Crystal	Space group	Case	Functional	Remark	Result
ZrTi5Ga2C2	Amm2, no. 38	-	HISS	-	density of states within about 0.4 eV of the Fermi energy 0.426 states/eV per atom; mixing energy relative to Ti3GaC and Zr3GaC in the Cmcm structure 19.91 meV/atom
HfZrS6	-	atomically thin sheet	LDA	-	calculated electronic band gap 0.84 eV
YPt4GaAl2	R-3m, no. 166	neutral Ga vacancy (V(Ga)), 32-atom cell	r²SCAN	-	density of states within about 0.4 eV of the Fermi energy 0.315 states/eV per atom
cubic scandium oxide	Ia-3, no. 206	Sr substituting for Sc (Sr(Sc)) (site 1 of 2), 1 in 16	GGA-PBEsol	-	energy of substitution 4.97 eV
FeTaTe3	P21/m, no. 11	atomically thin sheet, 2 layers	BEEF-vdW	-	calculated electronic band gap 0.00 eV
K2Na2HgAs2	R-3m	-	GGA-PBEsol	without LO-TO splitting	highest Γ-point phonon frequency 237 cm^-1
BaFeO6I	P312, no. 149	(11-20) surface, 5.2 Å film	HSE12s	not the ground state	IP 7.44 eV
CaMoSiO5	C2/c, no. 15	Bi substituting for Si (Bi(Si)), 1 in 4	r2SCAN+D3(BJ)-ATM	doubtful: it includes the strain energy of another functional's geometry	energy of substitution 7.06 eV
La2SnI2	P-3m1, no. 164	atomically thin sheet, 1 layer	LDA	-	CBM depth below vacuum 4.62 eV
A15 Mo3Al	Pm-3n	Pb substituting for Al, 1 in 8	PET-OMAD-S (machine-learned potential)	-	energy of substitution 2.60 eV
neptunium monosulfide (NpS)	Pm-3m, no. 221	neutral S vacancy (V(S)), 32-atom cell	LDA	-	density of states within about 0.4 eV of the Fermi energy 2.530 states/eV per atom; spin polarization P close to the Fermi level 78.03 %; cell spin magnetic moment 70.33 μ_B; highest spin magnetic moment among all atomic sites 3.705 μ_B
RuCo2Ni2	C2/m	(100) surface, 3.6 Å film	SevenNet-0 (machine-learned potential)	-	surface energy σ 2.07 J/m^2
LaYBiTe	R3m, no. 160	(11-20) surface, 4.5 Å film	r2SCAN+SOC	doubtful: it includes the strain energy of another functional's geometry	surface energy σ 0.77 J/m^2
La3InGe	Fmmm, no. 69	(110) surface, 11.6 Å film	LDA	doubtful: it includes the strain energy of another functional's geometry	surface energy σ 1.16 J/m^2
Pu2Rh2In	P4/mbm, no. 127	-	HSE06	-	net spin moment 2.03 μB per atom
OsAl2	I4/mmm	(101) surface, 8.9 Å film	r²SCAN	-	avg. NN distance rNN 2.553 Å; distance between the top and bottom atomic planes of the slab 7.729 Å; shortest nearest-neighbor distance 2.532 Å